Computed values

TiCu2Zn in Fm-3m
functional: HSE06
calculated bandgap: 0.00 eV